1. Ba2FeNbO6 (barium iron niobate) (Amm2): DFT-r2SCAN (remark: doubtful: it includes the strain energy of another functional's geometry) formation energy -2.79 eV per atom
2. K2PtC2 (P-3m1), +2% uniaxial strain along [11-20]: DFT-r2SCAN volume per atom 23.9 Å^3/atom
3. Cd3S2Se (P3m1), ε_biax = -3% in the (0001) plane, all other strains zero: GW (G0W0@PBE) calculated band gap 1.34 eV
4. TiBrCl (P4/nmm): PET-OMat-S (machine-learned potential) (remark: without LO-TO splitting) highest optical phonon frequency at Γ 221 cm⁻¹
5. HfF2I2 (Cmmm), at 1 GPa: PBE+D3(BJ) a-axis length 4.119 Å, b-axis lattice constant 17.54 Å, lattice parameter c 4.111 Å, calculated density 5.257 g/cm³, ⟨dNN⟩ 2.323 Å, minimum first-shell distance around F 2.056 Å
6. GaBP2 (P-4m2): DFT-r2SCAN calculated Eg^dir 0.933 eV
7. Pb5Sn5S6Te4 (Cm): DFT-PBE volume per atom 30.3 Å^3/atom
8. CaMn2Ta2O9 (Cmc21): PBE+U largest local magnetic moment (spin contribution) 3.940 Bohr magnetons
9. α-ditungsten carbide (P-3m1): AM05 DOS within ~0.2 eV of EF 0.458 states/eV per atom, mean carrier speed at the Fermi energy 6.954 10⁵ m/s
10. CdPbAs2 (P-4m2): DFT-PBE a-axis length 4.467 Å, lattice parameter c 6.248 Å, calculated density 6.252 g/cm³, ⟨dNN⟩ 2.700 Å, minimum first-shell distance around As 2.674 Å, d_max from As to its first coordination shell 2.779 Å
11. VReS4, ultrathin sheet, uniaxial Δa/a0 = +3%, with a the shortest lattice vector: MACE-MPA-0 (machine-learned potential) strain energy Es 12.83 meV atom⁻¹, uniaxial stress (tension positive) 2.749 N/m
12. TaSi4C5 (P3m1): DFT-PBEsol formation energy -0.10 eV per atom